Simulation summary

Cl2 on am-Al2O3 with a surface OH concentration of 7.2×10¹⁴ cm⁻², molecularly adsorbed at 0.90 per nm² by r2SCAN+rVV10 (remark: one small patch, and a learned potential made the glass; the surface is metastable, as it has a lower form) => shortest adsorbate–surface Cl–O distance 2.34 Å, smallest H-acceptor separation among surface-donated O-H···Cl hydrogen bonds 2.42 Å, largest change in Cl-Cl bond length on adsorption 0.090 Å